MgBe2P2 [P-3m1], holes by r2SCAN + SOC (remark: The undoped crystal's own electrons and holes change the coefficient by 10 μV/K or more up to 10¹⁸ per cm³ at 900 K, and the second set's often at heavier doping and lower temperature too. Those values hang on the gap, and on giving electrons and holes the same relaxation time. r2SCAN usually makes a gap too narrow. HSE06 gives these bands a gap of 1.26 eV) => peak τ-scaled power factor σS²/τ at 300 K 7.9 ×10¹⁰ W/(m K² s), peak τ-scaled power factor σS²/τ at 600 K 23 ×10¹⁰ W/(m K² s), peak τ-scaled power factor σS²/τ at 900 K 47 ×10¹⁰ W/(m K² s)
Ca4N2S [Cmcm], valence-band holes by r2SCAN + SOC => peak τ-scaled power factor σS²/τ at 300 K 9.2 ×10¹⁰ W/(m K² s), peak τ-scaled power factor σS²/τ at 600 K 19 ×10¹⁰ W/(m K² s), peak τ-scaled power factor σS²/τ at 900 K 25 ×10¹⁰ W/(m K² s)
CuSbAs2 [I-42d], n-type conduction by HSE06 + SOC => maximum power factor divided by relaxation time at 600 K with a Seebeck coefficient magnitude of at least 100 μV/K 41 ×10¹⁰ W/(m K² s)
PbFCl-type YSF, valence-band holes by HSE06 + SOC => peak τ-scaled power factor σS²/τ at 300 K 10 ×10¹⁰ W/(m K² s), peak τ-scaled power factor σS²/τ at 600 K 26 ×10¹⁰ W/(m K² s), peak τ-scaled power factor σS²/τ at 900 K 49 ×10¹⁰ W/(m K² s)
kieserite-type MgSeO4·H2O, n-type conduction by HSE06 + SOC => peak τ-scaled power factor σS²/τ at 300 K 3.0 ×10¹⁰ W/(m K² s), peak τ-scaled power factor σS²/τ at 600 K 8.2 ×10¹⁰ W/(m K² s), peak τ-scaled power factor σS²/τ at 900 K 15 ×10¹⁰ W/(m K² s)
Cu2O3 [Fdd2], n-type conduction by HSE06 + SOC => peak τ-scaled power factor σS²/τ at 300 K 14 ×10¹⁰ W/(m K² s), peak τ-scaled power factor σS²/τ at 600 K 31 ×10¹⁰ W/(m K² s), peak τ-scaled power factor σS²/τ at 900 K 47 ×10¹⁰ W/(m K² s)
CdBaAsF [P4/nmm], valence-band holes by r2SCAN + SOC => maximum power factor divided by relaxation time at 300 K with a Seebeck coefficient magnitude of at least 100 μV/K 6.9 ×10¹⁰ W/(m K² s)
Mg2Ba3Sb4 [C2/m], n-type conduction by r2SCAN + SOC (remark: The undoped crystal's own electrons and holes change the coefficient by 10 μV/K or more up to 10²⁰ per cm³ at 300 K, up to 10²⁰ at 600 K and up to 10²⁰ at 900 K, and the second set's often at heavier doping and lower temperature too. Those values hang on the overlap, and on giving electrons and holes the same relaxation time. r2SCAN can close a real gap. HSE06 gives these bands no gap) => peak τ-scaled power factor σS²/τ at 300 K 4.3 ×10¹⁰ W/(m K² s), peak τ-scaled power factor σS²/τ at 600 K 7.9 ×10¹⁰ W/(m K² s), peak τ-scaled power factor σS²/τ at 900 K 11 ×10¹⁰ W/(m K² s)
BaTa2O11P2 [R-3m], n-type conduction by r2SCAN + SOC => peak τ-scaled power factor σS²/τ at 300 K 11 ×10¹⁰ W/(m K² s), peak τ-scaled power factor σS²/τ at 600 K 33 ×10¹⁰ W/(m K² s), peak τ-scaled power factor σS²/τ at 900 K 52 ×10¹⁰ W/(m K² s)
Rh2TeO6 [P4_2/mnm], valence-band holes by HSE06 + SOC => peak τ-scaled power factor σS²/τ at 300 K 16 ×10¹⁰ W/(m K² s), peak τ-scaled power factor σS²/τ at 600 K 22 ×10¹⁰ W/(m K² s), peak τ-scaled power factor σS²/τ at 900 K 25 ×10¹⁰ W/(m K² s)
monoclinic InSe [C2/m], electrons by HSE06 + SOC => maximum power factor divided by relaxation time at 300 K with a Seebeck coefficient magnitude of at least 100 μV/K 8.0 ×10¹⁰ W/(m K² s), maximum power factor divided by relaxation time at 600 K with a Seebeck coefficient magnitude of at least 100 μV/K 57 ×10¹⁰ W/(m K² s)
ZrNa2Se3 [C2/m], n-type conduction by HSE06 + SOC => peak τ-scaled power factor σS²/τ at 300 K 14 ×10¹⁰ W/(m K² s), peak τ-scaled power factor σS²/τ at 600 K 31 ×10¹⁰ W/(m K² s), peak τ-scaled power factor σS²/τ at 900 K 39 ×10¹⁰ W/(m K² s)
MgSiP2 [Pna2_1], valence-band holes by r2SCAN + SOC => maximum power factor divided by relaxation time at 300 K with a Seebeck coefficient magnitude of at least 100 μV/K 4.3 ×10¹⁰ W/(m K² s)
BiMgO5As [P-1], n-type conduction by HSE06 + SOC => peak τ-scaled power factor σS²/τ at 300 K 13 ×10¹⁰ W/(m K² s), peak τ-scaled power factor σS²/τ at 600 K 24 ×10¹⁰ W/(m K² s), peak τ-scaled power factor σS²/τ at 900 K 27 ×10¹⁰ W/(m K² s)
zinc blende GeSi, n-type conduction by HSE06 + SOC => maximum power factor divided by relaxation time at 600 K with a Seebeck coefficient magnitude of at least 100 μV/K 44 ×10¹⁰ W/(m K² s)
KLiSO4 [P31c], electrons by r2SCAN + SOC => peak τ-scaled power factor σS²/τ at 300 K 3.2 ×10¹⁰ W/(m K² s), peak τ-scaled power factor σS²/τ at 600 K 9.1 ×10¹⁰ W/(m K² s), peak τ-scaled power factor σS²/τ at 900 K 16 ×10¹⁰ W/(m K² s)
Sr2Sb2O2S3 [C2/m], n-type conduction by HSE06 + SOC => peak τ-scaled power factor σS²/τ at 300 K 12 ×10¹⁰ W/(m K² s), peak τ-scaled power factor σS²/τ at 600 K 29 ×10¹⁰ W/(m K² s), peak τ-scaled power factor σS²/τ at 900 K 44 ×10¹⁰ W/(m K² s)
SnTi2O6 [P-31m], valence-band holes by r2SCAN + SOC => peak τ-scaled power factor σS²/τ at 300 K 14 ×10¹⁰ W/(m K² s), peak τ-scaled power factor σS²/τ at 600 K 39 ×10¹⁰ W/(m K² s), peak τ-scaled power factor σS²/τ at 900 K 52 ×10¹⁰ W/(m K² s)
CsSCN [Pnma], valence-band holes by HSE06 + SOC => peak τ-scaled power factor σS²/τ at 300 K 19 ×10¹⁰ W/(m K² s), peak τ-scaled power factor σS²/τ at 600 K 23 ×10¹⁰ W/(m K² s), peak τ-scaled power factor σS²/τ at 900 K 23 ×10¹⁰ W/(m K² s)
ZnTaO3 [P-1], electrons by HSE06 + SOC => maximum power factor divided by relaxation time at 300 K with a Seebeck coefficient magnitude of at least 100 μV/K 9.3 ×10¹⁰ W/(m K² s)
KClO4 [Pnma], electrons by HSE06 + SOC => peak τ-scaled power factor σS²/τ at 300 K 3.1 ×10¹⁰ W/(m K² s), peak τ-scaled power factor σS²/τ at 600 K 8.6 ×10¹⁰ W/(m K² s), peak τ-scaled power factor σS²/τ at 900 K 15 ×10¹⁰ W/(m K² s)
PdSi3P2 [P1], electrons by r2SCAN + SOC (remark: The undoped crystal's own electrons and holes change the coefficient by 10 μV/K or more up to 10¹⁸ per cm³ at 300 K, up to 10¹⁹ at 600 K and up to 10²⁰ at 900 K, and the second set's often at heavier doping and lower temperature too. Those values hang on the gap, and on giving electrons and holes the same relaxation time. r2SCAN usually makes a gap too narrow. HSE06 gives these bands a gap of 0.35 eV) => peak τ-scaled power factor σS²/τ at 300 K 10 ×10¹⁰ W/(m K² s), peak τ-scaled power factor σS²/τ at 600 K 28 ×10¹⁰ W/(m K² s), peak τ-scaled power factor σS²/τ at 900 K 46 ×10¹⁰ W/(m K² s)
V2CaK2O7 [P-1], valence-band holes by HSE06 + SOC (remark: The holes are so heavy that they may hop rather than move in bands, which the calculation assumes) => peak τ-scaled power factor σS²/τ at 300 K 5.0 ×10¹⁰ W/(m K² s), peak τ-scaled power factor σS²/τ at 600 K 5.7 ×10¹⁰ W/(m K² s), peak τ-scaled power factor σS²/τ at 900 K 5.5 ×10¹⁰ W/(m K² s)
ScCuSrS3 [Cmcm], valence-band holes by r2SCAN + SOC (remark: The undoped crystal's own electrons and holes change the coefficient by 10 μV/K or more up to 10¹⁸ per cm³ at 900 K, and the second set's often at heavier doping and lower temperature too. Those values hang on the gap, and on giving electrons and holes the same relaxation time. r2SCAN usually makes a gap too narrow. HSE06 gives these bands a gap of 1.88 eV) => peak τ-scaled power factor σS²/τ at 300 K 8.2 ×10¹⁰ W/(m K² s), peak τ-scaled power factor σS²/τ at 600 K 23 ×10¹⁰ W/(m K² s), peak τ-scaled power factor σS²/τ at 900 K 36 ×10¹⁰ W/(m K² s)